Calculated properties

HfMn$_{6}$Sn$_{6}$ intermetallic (P6/mmm), (10-11)-oriented surface, top layer 2 Sn, then 3 Mn | DFT (r2SCAN) | E$_{vac}$ − E$_{F}$ 4.40 eV
Ag$_{2}$CuAsSe$_{4}$ (I-4), (110)-oriented surface, top layer half a layer of Se, then Se and AgCu | r2SCAN+rVV10 | E$_{vac}$ − E$_{F}$ 5.43 eV
strontium gold aluminum silicide SrAu$_{4}$Al$_{8}$Si (P4mm), (103)-oriented surface, top layer Al, then Al and Si | DFT (r2SCAN) | E$_{vac}$ − E$_{F}$ 4.14 eV
magnesium iridium silicide MgIr$_{3}$Si$_{7}$ (R-3c), (11-23)-oriented surface, top layer Si, then Si and 2 Si | DFT (r2SCAN) | E$_{vac}$ − E$_{F}$ 4.87 eV
BaZn$_{13}$ intermetallic (Fm-3c), (110)-oriented surface, top layer Zn, then 2 Zn | DFT (r2SCAN) | E$_{vac}$ − E$_{F}$ 4.44 eV
HgIn$_{4}$As$_{4}$Se (R3m), (0001)-oriented surface, top layer half a layer of Hg, then Se | r2SCAN+rVV10 | E$_{vac}$ − E$_{F}$ 5.46 eV
gamma-TiCu, (100)-oriented surface, top layer half a layer of TiCu, then TiCu | DFT (r2SCAN) | E$_{vac}$ − E$_{F}$ 3.46 eV
CsCl-type PdCu, (111)-oriented surface, top layer Pd, then Cu | DFT (r2SCAN) | E$_{vac}$ − E$_{F}$ 4.63 eV